When Nb3Co3GeSi2 in P-6 is calculated with WC (remark: doubtful: it includes the strain energy of another functional's geometry), the formation energy is -0.60 eV per atom.
We ran r2SCAN on Al2ScN3 in P3m1 (uniaxially strained by +4.5% along [1-100]) and found that its electron band mass is 0.81 m₀.